Simulation summary

compound	symmetry	system	theory	electron affinity (EA) [eV]
CuPt-ordered GaAs0.5Sb0.5	R3m, no. 160	(11-20) surface, 10.6 Å slab	r2SCAN	4.18